Computed values

- HfV2C2 (space group Immm): r²SCAN volume 12.0 Å³/atom
- CH3F2NOS (space group P-1), at 2 GPa: rVV10 volume 9.9 Å³/atom